We ran DFT (PBEsol) on Sr2HoTaO6 in P21/c and found that its density is 7.42 g/cm3.
We ran DFT (r2SCAN) on ZrZn₃ in P6₃/mmc, #194 and found that its density is 7.45 g/cm3, its E_compound − E_competing phases is -4 meV/atom, its cohesion energy is 2.85 eV atom⁻¹ and its D(EF) is 0.42 per eV per atom.
When LiEu₂Mg in P4/mmm, #123 is calculated with r2SCAN+rVV10, the density is 4.31 g/cm3, the E_compound − E_competing phases is 34 meV/atom, the cohesion energy is 2.08 eV atom⁻¹ and the D(EF) is 0.98 per eV per atom.
We ran DFT (PBEsol) on In₂GeSe in I4̄2d, #122 and found that its density is 5.40 g/cm3, its E_compound − E_competing phases is 47 meV/atom and its D(EF) is 0.00 per eV per atom.
We ran r2SCAN+rVV10 on ordered Sb₂Te₁.₅S₁.₅ in Pmc2₁, #26 and found that its density is 5.58 g/cm3, its E_compound − E_competing phases is 44 meV/atom and its cohesion energy is 2.97 eV atom⁻¹.
We ran r2SCAN+rVV10 on TlSnS₃ in P1̄, #2 and found that its density is 5.36 g/cm3, its E_compound − E_competing phases is 30 meV/atom and its cohesion energy is 3.45 eV atom⁻¹.
We ran DFT (r2SCAN) on Bi5Ga2O12 in C2/m and found that its density is 8.88 g/cm3, its E_compound − E_competing phases is 58 meV/atom, its cohesion energy is 4.02 eV atom⁻¹ and its D(EF) is 0.34 per eV per atom.
When Mg₂SnSiP₄ in I4̄, #82 is calculated with r2SCAN+rVV10, the density is 2.92 g/cm3, the E_compound − E_competing phases is 4 meV/atom and the cohesion energy is 3.72 eV atom⁻¹.
When Mg₂Rh₃Bi in P3̄m1, #164 is calculated with DFT (r2SCAN), the density is 9.80 g/cm3, the E_compound − E_competing phases is 25 meV/atom, the cohesion energy is 4.10 eV atom⁻¹ and the D(EF) is 0.39 per eV per atom.
We ran r2SCAN+rVV10 on Li₂BaBi₂ in I4/mmm, #139 and found that its density is 6.60 g/cm3, its E_compound − E_competing phases is 17 meV/atom, its cohesion energy is 2.93 eV atom⁻¹ and its D(EF) is 0.14 per eV per atom.
When Ti3W2MoB4 in Amm2 is calculated with DFT (r2SCAN), the density is 9.48 g/cm3, the E_compound − E_competing phases is 31 meV/atom, the cohesion energy is 6.73 eV atom⁻¹ and the D(EF) is 0.26 per eV per atom.
When melilite-type La₂Be₂GeO₇ is calculated with DFT (r2SCAN), the density is 5.44 g/cm3, the E_compound − E_competing phases is -22 meV/atom and the cohesion energy is 6.34 eV atom⁻¹.